Calculated properties

Compound  Symmetry  Functional  Result
hexagonal Ti₂ZrRuN₄  P6̄m2  DFT (LDA)  density of states within about 0.2 eV of the Fermi level 0.675 states/eV per atom
monoclinic HfTaW₂C₄  C2/m  DFT (r2SCAN)  shortest distance from W to its first shell of neighbours 2.150 Å; longest distance from W to its first shell of neighbours 2.354 Å